We ran mBEEF on PtCoMg4Ba2 (space group Amm2) (superlattice, 1/1 stacking) (remark: doubtful: it includes the strain energy of another functional's geometry) and found that its formation enthalpy is -0.26 eV per atom.